Calculated properties

PBEsol on HSE06 geometries run on bixbyite indium oxide [Ia-3], F_O–Zn_In center, q = +1, S = 1/2, 6-fold coordinated In site with a mean O–In distance of 2.19 Å, approximate C1 symmetry finished: net spin magnetization summed over all F sites = 0.00 electrons, net spin magnetization summed over all In sites = -0.01 electrons, net spin magnetization summed over all O sites = 0.95 electrons, net spin magnetization summed over all Zn sites = 0.06 electrons
rev-vdW-DF2 run on NH2 on Si-terminated Mo5Si3(110) finished: shortest N–Mo bond length between adsorbate and surface = 2.15 Å, length of the N–H bond in the adsorbed state = 1.02 Å
r2SCAN with HSE06 band edges run on cubic ordered Mg0.125Zn0.875Se [F-43m], Ni_Zn, ordered-alloy host, defect on the 24g Wyckoff position with 4 Se neighbours (mean distance 2.46 Å), growth extreme that favours the defect, μ_Ni − μ_Ni(elemental) = -0.33 eV, μ_Zn − μ_Zn(elemental) = -1.31 eV (remark: a lower state may be missing; the defect may not keep this charge in a larger cell; not checked against measurements) finished: charge-state +2 formation energy (EF at the VB maximum) = 0.74 eV
ωB97X-D3(BJ) run on gas-phase reaction SiH2I2 + HN(CH3)2 → SiHI2N(CH3)2 + H2 finished: 298 K reaction entropy at 1 bar = -41.9 J/(mol K), ΔZPE_rxn = -19.5 kJ/mol
r2SCAN-D4/SMD//B3LYP-D4 run on the aqueous cleavage of the Ge-O bond of Ge(OH)-OGeOH (a cluster model of GeO) by water, 3 further explicit waters, in pure water, associative path (remark: this method missed its lab check; no saddle was found, so a constrained structure stands in for it) finished: free energy of the Ge–O bond-forming transition state TS1 relative to the isolated reactants at 25 °C = 17.3 kJ/mol
HSE06 on r2SCAN geometries run on cubic BN (F-43m) with C on 6.25% of the N sites (5.3×10²¹ cm⁻³), periodic array of neutral dopants, at the undoped r2SCAN lattice, no spin-orbit coupling (remark: this method missed its lab check) finished: computed hole-induced band gap change in the pristine host (jellium model, equal carrier density) = -0.043 eV, hole effective mass from the plasma frequency (undoped host in jellium, same p) = 0.714 m_e, unscreened ħω_p (undoped host, same hole concentration in jellium) = 3.20 eV
PBEsol at r2SCAN's lattice run on cubic magnesium oxide [Fm-3m], Li_Mg–N_O center, charge +3, Cs symmetry, local vibrational mode: the highest of 3 (remark: its lab check passed, but had no case like this) finished: ν_harm = 1013 cm^-1
r2SCAN+rVV10 run on polar orthorhombic (Pca21) HfO2 with N on 3.12% of the anion sites and compensating vacancies on 1.56% of the O sites, (001) film at 0% biaxial strain, Hf32O61N2 cell, single domain, axis 1 the long one and 3 along the polarization as counted from fluorite (remark: not checked against measurements) finished: clamped-film piezoelectric coefficient d33,f along the film normal = -2.62 pm/V
hybrid DFT (HSE06) run on monoclinic hafnium oxide, La_Hf–W_Hf center, charge +2, spin 1/2, about C1 symmetry, nucleus: Hf with 7 O at 2.01 to 2.56 Å, 2.56 Å from the atom with the most spin finished: Voronoi spin population of the atom = -0.014 electrons, PAW-sphere s spin population of the atom = -0.001 electrons, p contribution to the site's PAW-sphere spin magnetisation = -0.001 electrons, d contribution to the site's PAW-sphere spin magnetisation = -0.013 electrons
r2SCAN+rVV10//rev-vdW-DF2 run on dissociation of adsorbed SiH3I to adsorbed SiH2I and H on Sc/Si-terminated ScSi(010) (unit cell with c < a < b) (remark: the same calculation in rev-vdW-DF2 missed its lab check; the path may rise further; the barrier may be far too high, as the path may not begin at the reactant's lowest pose; it probably has a faster way to split; only an estimate, as no saddle converged) finished: transition-state energy relative to the gas-phase reactant = -0.68 eV
r2SCAN+rVV10 run on hydroxylated α-Al2O3 (0001) facet with bridge-bonded OH at a surface concentration of 15.3/nm², O atom (in a molecule with no bond to the surface; bonded to H and C; accepting an H bond from O, donating an H bond to O) of intact adsorbed 2,2,6,6-tetramethyl-3,5-heptanedione (enol), adsorbed at an areal density of 0.73/nm² finished: O-H bond distance = 1.01 Å, O-C bond distance = 1.32 Å, hydrogen-bond distance to the H of the donor O–H group = 2.12 Å, H···A contact length of the donated hydrogen bond (A = O) = 1.62 Å, height relative to the topmost heavy atom of the surface before adsorption = 2.6 Å
DFT-PBEsol run on Ni [Fm-3m], free-standing 1.2 nm thick (111) film, 6 atomic layers finished: relaxed d_1,2 (top layer = 1) = 1.971 Å, relaxed d_2,3 (top layer = 1) = 1.999 Å, relaxed d_3,4 (top layer = 1) = 2.000 Å
DFT (r2SCAN) run on zinc-blende SiGe [F-43m], vacancy of Ge next to interstitial O, an ordered alloy, charge 0, C2v symmetry, local vibrational mode: the 4th highest of 5, mostly of atoms other than the defect's O finished: ν_harm = 422 cm^-1
DD-PBE0 on HSE06 geometries run on hexagonal lanthanum oxide [P-3m1], Si_La–V_O center, charge +2, spin 1/2, on the O site with 6 La at a mean 2.73 Å, about Cs symmetry, nucleus: La with 6 O at 2.32 to 2.70 Å, 4.14 Å from the atom with the most spin, mean of 2 alike (remark: the isotropic part lacks core polarization) finished: isotropic HFCC for lanthanum-139 = 109 MHz, axial component T of the ¹³⁹La A-tensor (A∥ = a_iso + 2T) = 15.9 MHz
DFT (r2SCAN) run on amorphous In-Ga-Zn oxide (In:Ga:Zn = 3:1:2), In atom (bonded to 6 O; 3.07 Å from the defect) at an O vacancy holding two H (charge +2; as one H on metal and a hydroxyl; the missing O was bonded to 1 In and 2 Zn; nearest metals Zn at 1.9 Å, Zn at 2.0 Å, In at 2.1 Å, In at 3.3 Å and Ga at 3.4 Å) (remark: not checked against measurements; a learned potential made the glass; without the cell's charged background, about 0.2 eV higher per unit of positive charge; with the core hole its sign may differ) finished: In 1s XPS binding energy shift (initial-state approximation) referenced to the mean of all In sites in the defect-free film = 0.15 eV, initial-state In 1s core-level binding energy shift relative to the same atom in the defect-free structure = 0.09 eV
ωB97M-V/SMD//B3LYP-D4 run on INT3 of NH3-assisted hydrolysis of the Si-N bond in the Si₃N₄ cluster model Si(NHSiH3)(NH2)2-NHSiH3 in aqueous solution, 3 further explicit waters, etchant at 1 mol/L, associative path; at this point: adduct finished: Wiberg bond index (WBI) for the Si-N bond to the departing group = 0.39, intrinsic atomic orbital partial charge on the central silicon atom = 1.71 e, charge of the departing N atom in the intrinsic atomic orbital basis = -0.95 e, Wiberg bond order of the new Si–O bond = 0.92
rev-vdW-DF2//r2SCAN+rVV10 run on acetylacetone (enol) adsorbed on diamond(111), with one H on each top C atom, coverage 1.14 per nm², intact (remark: not checked against measurements) finished: adsorbate binding energy Eb (more negative = stronger binding) = -0.44 eV
PW6B95-D3(BJ)//ωB97X-D3(BJ) run on the gas-phase protolysis Al(CH3O)Cl2 + CH3OH → Al(CH3O)2Cl + HCl finished: H(products) − H(reactants) at 298 K = 20.9 kJ/mol
DFT-PBEsol run on individual silver atom adsorbed on the (0001) surface of ruthenium under an equibiaxial compressive strain of 1.5% (remark: the same calculation in r2SCAN+rVV10 missed its lab check on metal adatoms) finished: adatom adsorption energy, E_ads = E(slab+atom) − E(slab) − E(atom) = -2.933 eV
DFT (r2SCAN) run on non-crystalline Ga-Zn oxide of metal composition Ga:Zn = 1:2, O atom (neighbours Ga at 1.88 Å (which has 3 O), Zn at 1.95 Å (4 O), Zn at 2.01 Å (4 O), Zn at 2.17 Å (4 O); 3.53 Å from the defect) at an O vacancy holding one H (charge 0; as H on metal; the missing O was bonded to 2 Ga and 1 Zn; nearest metals Zn at 1.6 Å, Ga at 1.9 Å, Ga at 2.1 Å, Zn at 3.1 Å and Zn at 3.5 Å) (remark: a learned potential made the glass; this form is never the stable one in HSE06) finished: integrated s spin density within the atom's PAW sphere = 0.006 electrons, p spin population ρp inside the atom's PAW sphere = 0.075 electrons
PBEsol on r2SCAN+rVV10 geometries run on TiO2:In,P (rutile, 1 In_Ti + 1 P_Ti in 16 f.u.), space group Cm, lowest-energy configuration sampled, fully relaxed at zero pressure, a ≤ b in the parent rutile frame (remark: this method missed its lab check) finished: optical dielectric constant along the a axis = 6.70, b-axis optical permittivity = 6.70, c-axis electronic dielectric constant = 8.08
r2SCAN+rVV10 run on β-Si3N4(0001) with 6.0 NH2/nm² and 6.0 NH/nm², band of the antisymmetric N-H stretch of weakly hydrogen-bonded NH2 bonded to Si (one mode per cell) at the reacting site before the step N-H* + SiCl4 → N-SiCl3* + HCl, slab model with a cell area of 1.5 nm² (remark: such values missed their lab check in r2SCAN+rVV10) finished: ν̃_harm = 3601 cm^-1, harmonic frequency with H replaced by D = 2654 cm^-1
HSE06 on r2SCAN geometries run on InGaZnO4 (amorphous), O atom (bonded to 3 In and 1 Ga; 3.38 Å from the defect) at an O vacancy holding one H (charge -1; as H on metal; the missing O was bonded to 1 In, 2 Ga and 1 Zn; nearest metals Ga at 1.5 Å, Zn at 1.7 Å, In at 2.4 Å, Ga at 2.5 Å and Ga at 2.9 Å) (remark: such values missed their lab check; a learned potential made the glass; it may ionize in a larger cell; metals trap two of the electrons, and in HSE06 such forms are almost never as stable as charge +1) finished: ¹⁷O C_Q = 2.91 MHz
RPBE//rev-vdW-DF2 run on η2-CuAl(001) (Al/Cu-terminated, axes b < c < a) with an adlayer of Cl atoms, periodic surface cell of 1.23 square nanometres (remark: not checked against measurements) finished: average formation energy per adsorbed species at 0.8 per square nanometre, relative to Cl2 in the gas phase = -2.42 eV, average formation energy per adsorbed species at 4.1 per square nanometre, relative to Cl2 in the gas phase = -2.24 eV, average formation energy per adsorbed species at 5.7 per square nanometre, relative to Cl2 in the gas phase = -2.05 eV
PBE0-D3(BJ) on r2SCAN+rVV10 geometries run on amorphous phase of Ta2O5, reaction Ta-O + H2S → Ta-SH + H-O of one molecule with one Ta-O bond, a single typical 1.9 Å bond between the attacked Ta (bound to 6 O) and the leaving O (bound to 2 Ta, bond angle 141°) (remark: a learned potential made the glass; the attacked bond doesn't fully break) finished: computed supercell bandgap at the Γ point in the transition state = 5.18 eV, computed zone-centre energy gap of the cell at the product geometry = 4.59 eV
ωB97M-V/SMD//B3LYP-D4 run on the aqueous cleavage of the Si-Ge bond of Si(GeH3)(OH)F-GeH3 (a cluster model of SiGe) by OH⁻, 3 further explicit waters, etchant at 1 mol/L, associative path (remark: this method missed its lab check) finished: relative electronic energy of the pre-reactive complex (separated reactants set to zero) = -90.7 kJ/mol, E_elec rel. to isolated reactants (TS1, Si-O formation, 2 × H transfer) = -42.1 kJ/mol, electronic energy of adduct IM1 with respect to the separated reactants = -100.6 kJ/mol, electronic energy of TS2 (Si-Ge bond cleavage) relative to the separated reactants = -92.3 kJ/mol, INT2 electronic energy relative to infinitely separated reactants (bond broken, new substituent on the central atom) = -114.6 kJ/mol, electronic energy change from the separated reactants to transition state 3 (hydrogen transfer) = -93.5 kJ/mol
binary-encounter-Bethe (BEB) theory on G0W0 levels//ωB97X-D3(BJ) run on gaseous SnF4(C2H4), name: (ethylene)tetrafluorotin (remark: this method missed its lab check) finished: maximum total electron-impact ionization cross section = 12.5 Å²
ωB97X-D3(BJ) run on gaseous Hf(CH3O)3(CH3S) finished: electric dipole magnitude = 2.92 D
r2SCAN+rVV10 run on polar orthorhombic (Pca21) Hf0.25Zr0.75O2 with Ti on 3.12% of the cation sites, stress-free, one quasi-random Zr24Hf7TiO64 cell, uniform polarization reversal with the polar and spacer layers swapping roles (remark: not checked against measurements; another path to the same state is lower) finished: polarization switching barrier = 91.9 meV per formula unit
r2SCAN+rVV10 run on initially bare Rh(111), after adsorbing 4.0 F per nm², removal of one surface atom as RhF3(g), 0.75 nm² cell (remark: not checked against measurements; an upper bound; its electronic state is in doubt; r2SCAN+rVV10's magnetism here may be an artefact) finished: removal energy at the easiest site found, with any ligands taken from the surface = 6.32 eV
DD-PBE0 on HSE06 geometries run on 4H-silicon carbide [P63mc], Mg_Si–P_Si center, 4H polytype, charge 0, spin 1/2, on the quasi-cubic site of Si and the quasi-cubic site of Si, about C1 symmetry, nucleus: Si with 4 C at 1.85 to 1.91 Å, 1.85 Å from the atom with the most spin (remark: the isotropic part lacks core polarization) finished: isotropic ²⁹Si hyperfine parameter A_iso = 26.6 MHz, anisotropic part b of the silicon-29 hyperfine interaction (where A∥ = a + 2b) = 0.54 MHz
DFT (r2SCAN) run on Ta2C [P-3m1], Pd migration by the vacancy mechanism, on Ta's site, paired with a vacancy of Ta, rich limits set by the pure elements or spontaneous vacancies, ignoring other compounds (remark: this method missed its lab check; diffusion in real samples may be far faster) finished: Q with thermal equilibrium vacancies (Ta-rich limit) = 8.03 eV, Q with thermal equilibrium vacancies (C-rich limit) = 6.93 eV